DFT results

compound, symmetry, method, quadrupole coupling size (Re) [MHz], highest NQR line (Re) [MHz]
La2ReO5, I4/m, DFT-r2SCAN, 2411, 723